Calculated properties

crystal & space group & system & theory & V local moment for q = -1 (PAW sphere) [μ_B] \\
\hline
GaAl7N8 & Cm & vanadium (V, which isn't a vacancy) on Ga's site, an ordered alloy & r2SCAN meta-GGA & 2.35 \\